First-principles data

Compound	System	Theory	Remark	Result
otherwise H-covered Si(001)-2×1	reaction Ga(CH3)2* + H* → GaCH3* + CH4(g) (elimination from an adsorbed fragment; the group's CH3 leaves with the other site's H, and its Ga atom bonds to that site) at the two atoms of one dimer (Si-Ga(CH3)2 and Si-H), 2.36 nm² cell	transition-state theory on r²SCAN+rVV10	not checked against measurements	base-10 logarithm of the rate constant in s⁻¹ for crossing the activation barrier at 400 °C -1.2; base-10 logarithm of the rate constant in s⁻¹ for crossing the activation barrier at 600 °C 2.0; base-10 logarithm of the rate constant in s⁻¹ for crossing the activation barrier at 800 °C 4.0; base-10 logarithm of the rate constant in s⁻¹ for crossing the activation barrier at 1000 °C 5.4
SiO₂(101) (α-cristobalite, 4.9 single silanols/nm²)	reaction O-H* + Sn(OMe)4 → O-Sn(OMe)3* + MeOH (first ligand exchange), 1.63 nm² supercell	transition-state theory on rev-vdW-DF2//r²SCAN+rVV10	r2SCAN+rVV10 missed its lab check on barriers; the products lie above the transition state	log_10 k(100 °C) for barrier crossing by the adsorbed reactant (k in s⁻¹) 8.7; log_10 k(200 °C) for barrier crossing by the adsorbed reactant (k in s⁻¹) 9.5; log_10 k(300 °C) for barrier crossing by the adsorbed reactant (k in s⁻¹) 10.0; log_10 k(400 °C) for barrier crossing by the adsorbed reactant (k in s⁻¹) 10.3
otherwise clean Ge(001)-2×1	reaction In(CH3)2* → InCH3* + CH3* (decomposition of an adsorbed fragment; the group's CH3 moves to a surface Ge atom that is three or more bonds from its site, and its In atom bonds to a surface Ge atom that is two bonds from its site) at the two atoms of one dimer (Ge-In(CH3)2 and Ge-CH3), 2.56 nm² cell	transition-state theory on RPBE//r²SCAN+rVV10	r2SCAN+rVV10 missed its lab check on barriers; the reference surface relaxed to a lower form	log₁₀ of the first-order rate constant for barrier crossing at 300 °C, in s⁻¹ 4.8; log₁₀ of the first-order rate constant for barrier crossing at 400 °C, in s⁻¹ 5.9; log₁₀ of the first-order rate constant for barrier crossing at 500 °C, in s⁻¹ 6.7
NH₂/NH-terminated a-Si₃N₄ (4.3 NH₂ nm⁻², 4.3 NH nm⁻²)	etch step (*N)2SiF2 + HF(g) + HF(g) → (*N)SiF3 + *NH + HF(g) (HF breaking the Si-N back bond, with a second HF as the proton's relay; once the site has reacted with 1 HF), 1.16 nm² slab cell, reaction at the Si with starting bonds of 1.59 and 1.60 Å to F and 1.71 and 1.73 Å to N, of which the 1.71 Å one is cleaved	transition-state theory on r²SCAN+rVV10	this method missed its lab check on barriers; a higher saddle may lie on the way; a proton is already shared or passed in the adsorbed state; its edge-sharing tetrahedra may be unusually reactive; one patch of a glass that a learned potential made; one site of one small amorphous model; the surface is metastable, as it has a lower form	log10 of the forward rate constant (s⁻¹) at 25 °C, starting from the adsorbed reactant -6.8; log10 of the forward rate constant (s⁻¹) at 250 °C, starting from the adsorbed reactant 1.6; log10 of the forward rate constant (s⁻¹) at 600 °C, starting from the adsorbed reactant 6.0
hydroxylated α-Al₂O₃(0001) with 15.3 bridging OH per nm²	reaction O-H* + (O)2InMe* → (O)3In* + CH4 (later ligand exchange; following O-H* + InMe3 → O-InMe2* + CH4 and then O-H* + O-InMe2* → (O)2InMe* + CH4; the grafted In is bonded to two O and one OH of the surface), 1.37 nm² supercell	transition-state theory on HSE06-D3(BJ)//r²SCAN+rVV10	r2SCAN+rVV10 missed its lab check on barriers	log10 of the rate constant of crossing the barrier in s⁻¹ from the start of the path at 100 °C -14.8; log10 of the rate constant of crossing the barrier in s⁻¹ from the start of the path at 200 °C -9.0; log10 of the rate constant of crossing the barrier in s⁻¹ from the start of the path at 300 °C -5.3; log10 of the rate constant of crossing the barrier in s⁻¹ from the start of the path at 400 °C -2.6
CuCl(110)	ligand transfer Cl* + Zn(C2H5)2 → C2H5* + ZnCl(C2H5), which hands C2H5 to a top Cu atom (originally bonded to 3 Cl), 1.60 nm² surface cell	transition-state theory on HSE06-D3(BJ)//r²SCAN+rVV10	r2SCAN+rVV10 missed its lab check on barriers; the products lie above the transition state; the saddle may be that of another motion; the whole slab distorted, so it may not be the real surface	base-10 logarithm of the forward rate constant in s⁻¹ at 150 °C, with the adsorbed state as the initial state 3.5; base-10 logarithm of the forward rate constant in s⁻¹ at 250 °C, with the adsorbed state as the initial state 5.3; base-10 logarithm of the forward rate constant in s⁻¹ at 350 °C, with the adsorbed state as the initial state 6.5
H-covered InN(000-1)	reaction H* + H* → H2(g) (recombinative desorption) at two neighbouring top atoms (N-H and N-H), H on three top atoms in four, 1.30 nm² cell	transition-state theory on r²SCAN+rVV10	this method missed its lab check on barriers; a spin crossing wasn't calculated	log₁₀ of the first-order rate constant for barrier crossing at 400 °C, in s⁻¹ -19.8; log₁₀ of the first-order rate constant for barrier crossing at 550 °C, in s⁻¹ -13.5; log₁₀ of the first-order rate constant for barrier crossing at 700 °C, in s⁻¹ -9.1
2×2-reconstructed AlN(0001) with N adatoms and H termination outside the reaction site	reaction C2H5* + H* → C2H6(g) (recombinative desorption) at an adatom and the nearest rest atom (N-C2H5 and Al-H), 1.00 nm² surface cell	transition-state theory on RPBE//r²SCAN+rVV10	r2SCAN+rVV10 missed its lab check on barriers; a lower path may exist	log₁₀ of the first-order rate constant for barrier crossing at 1100 °C, in s⁻¹ 2.8; log₁₀ of the first-order rate constant for barrier crossing at 1350 °C, in s⁻¹ 4.8; log₁₀ of the first-order rate constant for barrier crossing at 1600 °C, in s⁻¹ 6.3
otherwise clean InAs(110)	reaction AsH2* → AsH* + H* (decomposition of an adsorbed fragment; the group's H moves to a surface As atom that is three or more bonds from its site) at two bonded surface atoms (In-AsH2 and As-H), 1.57 nm² cell	transition-state theory on r²SCAN+rVV10	this method missed its lab check on barriers; a higher saddle may lie on the way; the surface rearranged as it relaxed	log₁₀ of the first-order rate constant for barrier crossing at 400 °C, in s⁻¹ 3.0; log₁₀ of the first-order rate constant for barrier crossing at 550 °C, in s⁻¹ 4.6; log₁₀ of the first-order rate constant for barrier crossing at 700 °C, in s⁻¹ 5.7
amorphous Si₂N₂O surface with 1.7 NH₂/nm², 3.4 OH/nm² and 3.4 NH/nm²	etch step (*O)SiF3 + HF(g) + HF(g) → *OH + HF(g) + SiF4(g) (HF breaking the last Si-O back bond, with a second HF as the proton's relay; once the site has reacted with 2 HF; the site also has a dative bond to *NH2), Si site (starting bonds F 1.64, F 1.64, F 1.67, N 1.75, O 1.77 Å) whose 1.77 Å bond is broken, cell area 1.18 nm²	transition-state theory on r²SCAN+rVV10	this method missed its lab check on barriers; a higher saddle may lie on the way; a proton is already shared or passed in the adsorbed state; its edge-sharing tetrahedra may be unusually reactive; one patch of a glass that a learned potential made; one site of one small amorphous model; other bonds change too; the reference surface relaxed to a lower form; the relay never takes the proton; the surface is metastable, as it has a lower form	log10 of the forward rate constant (s⁻¹) at 25 °C, starting from the adsorbed reactant -16.3; log10 of the forward rate constant (s⁻¹) at 250 °C, starting from the adsorbed reactant -3.6; log10 of the forward rate constant (s⁻¹) at 600 °C, starting from the adsorbed reactant 3.2
TiN(100) clean surface	reaction InMe3 → InMe2* + Me* (dissociative adsorption), 1.16 nm² surface cell	transition-state theory on r²SCAN+rVV10	this method missed its lab check on barriers; a structure isn't fully relaxed	base-10 logarithm of the rate constant (s⁻¹) at 100 °C, with the adsorbed state as the initial state 4.4; base-10 logarithm of the rate constant (s⁻¹) at 200 °C, with the adsorbed state as the initial state 6.1; base-10 logarithm of the rate constant (s⁻¹) at 300 °C, with the adsorbed state as the initial state 7.3; base-10 logarithm of the rate constant (s⁻¹) at 400 °C, with the adsorbed state as the initial state 8.1
(100) surface of Si₀.₅Ge₀.₅ in the 2×1 reconstruction with one H at each end of every dimer	etch step (*Si)Ge(OH)3 + H2O(g) + H2O(g) → *SiH + Ge(OH)4(g) + H2O(g) (H2O breaking the last Ge-Si back bond, with a second H2O as the proton's relay; once the site has reacted with 2 H2O), Ge site, reactant r(Ge-O) = 1.78, 1.79, 1.80 Å and r(Ge-Si) = 2.39 Å, rupture of the 2.39 Å bond, A_cell = 1.22 nm²	transition-state theory on RPBE//r²SCAN+rVV10	r2SCAN+rVV10 missed its lab check on barriers; a lower path may exist; one random arrangement of the alloy; this method's largest rise lies between other states	log10 of the forward rate constant (s⁻¹) at 25 °C, starting from the adsorbed reactant -18.4; log10 of the forward rate constant (s⁻¹) at 250 °C, starting from the adsorbed reactant -5.3; log10 of the forward rate constant (s⁻¹) at 600 °C, starting from the adsorbed reactant 1.6
fluorinated wurtzite ZnO(101̄0) with 11.9 F/nm²	ligand transfer F* + B(NMe2)3 → NMe2* + BF(NMe2)2, which hands NMe2 to a top Zn atom (originally bonded to 4 F and 1 O), 1.34 nm² surface cell	transition-state theory on r²SCAN+rVV10	this method missed its lab check on barriers; a structure isn't fully relaxed; its electronic state is in doubt; other bonds change too; the path was followed in a higher electronic state; the products lie above the transition state; the surface is metastable, as it has a lower form	base-10 logarithm of the forward rate constant in s⁻¹ at 150 °C, with the adsorbed state as the initial state 1.1; base-10 logarithm of the forward rate constant in s⁻¹ at 250 °C, with the adsorbed state as the initial state 3.2; base-10 logarithm of the forward rate constant in s⁻¹ at 350 °C, with the adsorbed state as the initial state 4.6
hydroxylated m-HfO₂(1̄11) with 2.3 terminal and 2.3 bridging OH groups per nm²	reaction O-H* + WF6 → O-WF5* + HF (first ligand exchange), 1.31 nm² surface cell	transition-state theory on HSE06-D3(BJ)//r²SCAN+rVV10	r2SCAN+rVV10 missed its lab check on barriers; other bonds change too	base-10 logarithm of the rate constant (s⁻¹) at 100 °C, with the adsorbed state as the initial state 2.2; base-10 logarithm of the rate constant (s⁻¹) at 200 °C, with the adsorbed state as the initial state 4.5; base-10 logarithm of the rate constant (s⁻¹) at 300 °C, with the adsorbed state as the initial state 6.1; base-10 logarithm of the rate constant (s⁻¹) at 400 °C, with the adsorbed state as the initial state 7.2
Ru(101̄0) whose terrace holds 6.5 Cl atoms per nm²	etch step *RuCl3 + *Cl → RuCl4(g) (the Ru is an adatom, and takes Cl from the terrace), 0.92 nm² surface cell	transition-state theory on r²SCAN+rVV10	not checked against measurements; its electronic state is in doubt; r2SCAN+rVV10's magnetism here may be an artefact; the products lie above the transition state	log10 of the barrier-crossing rate constant in s⁻¹ at 25 °C 3.8; log10 of the barrier-crossing rate constant in s⁻¹ at 250 °C 7.4; log10 of the barrier-crossing rate constant in s⁻¹ at 600 °C 9.4
Ta(110) with 3.3 F per nm² on its terrace	etch step *TaF2 + *F → TaF3(g) (the Ta is an adatom, and takes F from the terrace), 1.23 nm² cell	transition-state theory on r²SCAN+rVV10	not checked against measurements; the products lie above the transition state	log10 of the barrier-crossing rate constant in s⁻¹ at 25 °C -5.2; log10 of the barrier-crossing rate constant in s⁻¹ at 250 °C 2.5; log10 of the barrier-crossing rate constant in s⁻¹ at 600 °C 6.6
bare anatase TiO2(101)	reaction AlCl3 → AlCl2* + Cl* (dissociative adsorption), 1.16 nm² cell	transition-state theory on rev-vdW-DF2//r²SCAN+rVV10	r2SCAN+rVV10 missed its lab check on barriers	log_10 k(100 °C) for barrier crossing by the adsorbed reactant (k in s⁻¹) -0.1; log_10 k(200 °C) for barrier crossing by the adsorbed reactant (k in s⁻¹) 2.6; log_10 k(300 °C) for barrier crossing by the adsorbed reactant (k in s⁻¹) 4.3; log_10 k(400 °C) for barrier crossing by the adsorbed reactant (k in s⁻¹) 5.5
LaF₃(0001)	ligand transfer F* + BCl3 → Cl* + BFCl2, which hands Cl to a top La atom (originally bonded to 9 F; already with 2 Cl in place of as many F), 1.33 nm² surface cell	transition-state theory on HSE06-D3(BJ)//r²SCAN+rVV10	r2SCAN+rVV10 missed its lab check on barriers; other bonds change too; the products lie above the transition state; the saddle may be that of another motion; this method's largest rise lies between other states	base-10 logarithm of the forward rate constant in s⁻¹ at 150 °C, with the adsorbed state as the initial state 10.0; base-10 logarithm of the forward rate constant in s⁻¹ at 250 °C, with the adsorbed state as the initial state 10.5; base-10 logarithm of the forward rate constant in s⁻¹ at 350 °C, with the adsorbed state as the initial state 10.8
fluorine-terminated bixbyite-type In₂O₃(111) with a F surface density of 3.4 nm⁻²	ligand transfer F* + Zn(CH3)2 → CH3* + ZnF(CH3), which hands CH3 to a top In atom (originally bonded to 3 O and 3 F), 1.78 nm² surface cell	transition-state theory on r²SCAN+rVV10	this method missed its lab check on barriers; a higher saddle may lie on the way; the barrier may be largely the molecule's release from another site; the products lie above the transition state; the reagent may bind far more strongly at the surface's O	base-10 logarithm of the forward rate constant in s⁻¹ at 150 °C, with the adsorbed state as the initial state -0.8; base-10 logarithm of the forward rate constant in s⁻¹ at 250 °C, with the adsorbed state as the initial state 1.8; base-10 logarithm of the forward rate constant in s⁻¹ at 350 °C, with the adsorbed state as the initial state 3.5